{"formula": "stishovite (silicon dioxide)", "sg": "P42/mnm, No. 136", "xc": "r²SCAN+D3(BJ)", "heat of formation [eV atom⁻¹]": -2.9, "lab value": "formation enthalpy = -874.4 kJ/mol (stishovite, 298 K)"}
{"formula": "Co3GeS2Sn", "sg": "R-3m, No. 166", "case": "spin polarization neglected", "xc": "r2SCAN", "electronic density of states near the Fermi level (within about 0.4 eV) [states/eV per atom]": 0.542}
{"formula": "C2NbSi", "sg": "P63mc, No. 186", "xc": "PBE", "unit cell dimension a [Å]": 3.223, "cell length c [Å]": 11.05, "mass density [g/cc]": 4.845, "average nearest-neighbor distance ⟨dNN⟩ [Å]": 1.966, "minimum distance from Nb to its nearest neighbors [Å]": 2.051, "maximum distance from Nb to its first-shell neighbors [Å]": 2.203}
{"formula": "CaHfH6 (calcium hafnium hydride)", "sg": "R-3m, No. 166", "xc": "PBE", "cell volume per atom [Å³ per atom]": 8}